Calculated properties

PBE0 predicts that Hg3S2Se [P3m1] (at 2 GPa) has a calculated smallest direct gap of 0.591 eV.